Relaxed structures from a DFT study of the etch step CCl4(g) → CCl3 (on 2 Re) + Cl (on 3 Re), where the CCl3 is held only through its Cl, with no bond from its C to the surface (CCl4 breaking its C-Cl bond) on bare Re(0001)

They can include metastable forms and reference structures, such as a clean host or a free molecule. Learned potentials proposed many of the starting structures, and made any amorphous part.

A slab (CCl4Re64), relaxed in r2SCAN+rVV10 with the first 32 atoms held:
69
Lattice="11.006 0 0 -5.503 9.5315 0 0 0 25" pbc="T T F"
Re 0 1.589 6
Re 2.752 1.589 6
Re 5.503 1.589 6
Re 8.255 1.589 6
Re -1.376 3.971 6
Re 1.376 3.971 6
Re 4.127 3.971 6
Re 6.879 3.971 6
Re -2.752 6.354 6
Re 0 6.354 6
Re 2.752 6.354 6
Re 5.503 6.354 6
Re -4.127 8.737 6
Re -1.376 8.737 6
Re 1.376 8.737 6
Re 4.127 8.737 6
Re 1.376 0.794 8.226
Re 4.127 0.794 8.226
Re 6.879 0.794 8.226
Re 9.63 0.794 8.226
Re 0 3.177 8.226
Re 2.752 3.177 8.226
Re 5.503 3.177 8.226
Re 8.255 3.177 8.226
Re -1.376 5.56 8.226
Re 1.376 5.56 8.226
Re 4.127 5.56 8.226
Re 6.879 5.56 8.226
Re -2.752 7.943 8.226
Re 0 7.943 8.226
Re 2.752 7.943 8.226
Re 5.503 7.943 8.226
Re 0.007 1.593 10.527
Re 5.502 1.587 10.516
Re 8.259 1.597 10.51
Re 1.376 3.964 10.526
Re 4.127 3.968 10.512
Re 6.88 3.97 10.518
Re -0.005 6.346 10.509
Re -2.75 6.354 10.518
Re 2.757 6.356 10.513
Re 5.504 6.354 10.506
Re -4.125 8.739 10.511
Re -1.375 8.739 10.515
Re 1.382 8.735 10.503
Re 4.129 8.732 10.513
Re 2.755 1.587 10.572
Re -1.376 3.971 10.568
Re 1.334 0.768 12.646
Re 4.18 0.763 12.641
Re 6.867 0.778 12.58
Re 9.628 0.77 12.58
Re 2.754 3.226 12.646
Re 5.517 3.189 12.59
Re 1.396 5.574 12.581
Re 4.132 5.552 12.599
Re 6.868 5.565 12.593
Re -2.755 7.925 12.589
Re 2.753 7.942 12.617
Re 5.512 7.942 12.599
Re 0.009 7.961 12.577
Re 8.238 3.13 12.659
Re -0.023 3.191 12.709
Re -1.343 5.598 12.657
Cl 2.81 1.554 14.524
C -0.499 3.467 14.822
Cl 8.7 2.817 15.105
Cl -0.845 5.356 15.103
Cl 0.406 2.948 16.231
